DFT results

CuPd<sub>8</sub>, slab cut parallel to the (110) plane, about 12 Å thick ({100} on the underlying cubic axes), with Au for the outermost Pd by HSE06 -> work function φ 5.1 eV
Zn<sub>4</sub>Ag (I4/mmm, no. 139) by PET-OMat-S (machine-learned potential) -> E<sub>form</sub> 0.0 eV per atom
(110)-oriented ZnCuRhHf surface (F-43m, no. 216), 10.9 Å film by HSE06 -> work function φ 4.2 eV
ordered Sn<sub>0.75</sub>Ge<sub>0.25</sub>O<sub>2</sub> (Pmmm, no. 47), neutral tin vacancy (site 1 of 3), 24-atom cell by r²SCAN -> mean outward relaxation of the nearest neighbours around the defect 0.075 Å, maximum host-atom displacement Δr<sub>max</sub> 0.115 Å
CaAuBi (Cmc21), neutral Ca vacancy, 24-atom cell by r²SCAN -> mean outward relaxation of the nearest neighbours around the defect -0.028 Å, maximum host-atom displacement Δr<sub>max</sub> 0.401 Å
(11-20)-oriented ordered Cd<sub>0.75</sub>Zn<sub>0.25</sub>S surface (R3m, no. 160), 10.1 Å film by HISS -> theoretical smallest direct gap 3.151 eV
(100)-oriented Ru<sub>2</sub>SrSiP surface (I4mm, no. 107), 6.2 Å film by optB86b-vdW -> DOS within ~0.2 eV of E<sub>F</sub> 0.763 states/eV per atom
Zr4VC2N3 (Imm2) by r²SCAN -> cell length a 3.241 Å, unit-cell parameter b 4.524 Å, c 16.13 Å
MgB2, (10-11) film, about 11 Å thick, with Sc for the outermost Mg by MS1 -> DOS within ~0.2 eV of E<sub>F</sub> 0.195 states/eV per atom
Cu2C3S3 (P-1), Pb substituting for S (site 1 of 3), 1 in 12 by r²SCAN -> substitution energy 1.8 eV
ordered LaZn<sub>2</sub>Ga<sub>0.5</sub>Al<sub>1.5</sub> (C222, no. 21), yttrium replacing lanthanum, 1 in 6 by HSE06 -> substitution energy 0.5 eV
V<sub>3</sub>SrO<sub>7</sub> (Pmmn, no. 59), chlorine replacing oxygen (2-fold site), 3.57% Cl by LDA+U -> net magnetic moment of the simulation cell (spin only) 13 μ_B, maximum site-projected spin moment 1.873 μ_B
AuNb<sub>4</sub> (C2/m, no. 12) by HSE06 (remark: doubtful: it includes the strain energy of another functional's geometry) -> E<sub>form</sub> 0.0 eV per atom
(100)-oriented Fe<sub>2</sub>ErSi<sub>2</sub> surface (I4/mmm, no. 139), 5.8 Å film by MACE-MPA-0 (machine-learned potential) -> surface energy 2.1 J m-2
HgPbK<sub>2</sub>Cl<sub>6</sub> (R3, no. 146), rubidium replacing potassium (site 2 of 2), 1 in 6 by r²SCAN+rVV10 -> theoretical largest energy gap near the Fermi level 2.148 eV, theoretical highest occupied to lowest unoccupied eigenvalue gap 2.148 eV
W<sub>4</sub>Ti<sub>3</sub> (Fmm2, no. 42) by AM05 -> DOS within ~0.2 eV of E<sub>F</sub> 1.198 states/eV per atom
Ta2AgAl3 (P63/mmc), (10-10) surface, 13.4 Å film by SOGGA (remark: doubtful: it includes the strain energy of another functional's geometry) -> surface energy 2.3 J m-2
(10-11)-oriented Co<sub>6</sub>Nb<sub>5</sub>Ta<sub>2</sub> surface (R-3m, no. 166), 12.6 Å film by GGA-PBEsol -> surface energy 3.2 J m-2
ordered Pt<sub>3</sub>Ge<sub>1.5</sub>Si<sub>0.5</sub> (C2/m, no. 12), gold replacing platinum (next to 3 Ge, 5 Pt and 2 Si), 1 in 18 by r²SCAN+SOC (remark: doubtful: it includes the strain energy of another functional's geometry) -> substitution energy 0.9 eV
ilmenite NiTiO3 (R-3), Ba substituting for Ti, 1 in 8 by r²SCAN (remark: not the ground state) -> cell length a 5.110 Å, c 13.73 Å, doped-site bond distance d<sub>avg</sub>, averaged over the 6 nearest neighbours 2.564 Å, atomic volume change ΔΩ/Ω<sub>0</sub> 3.305 %
(11-20)-oriented PtIrBaO<sub>6</sub> surface (P312, no. 149), 7.9 Å film by optB88-vdW (remark: doubtful: it includes the strain energy of another functional's geometry) -> surface energy 1.3 J m-2
ZrPt2S2Se4 (Cm), sheet, 1 layer by r²SCAN+D3(BJ) (remark: doubtful) -> electron affinity 4.8 eV
ordered SrHf<sub>0.5</sub>Ti<sub>0.5</sub>O<sub>3</sub> (I4/m, no. 87) by r²SCAN -> E<sub>form</sub> -3.6 eV per atom
Ba2PdAg3Sb4 (P-4m2), neutral Ag interstitial, 30-atom cell, from the pure elements by HSE06 (remark: doubtful: it includes the strain energy of another functional's geometry) -> defect formation energy 0.7 eV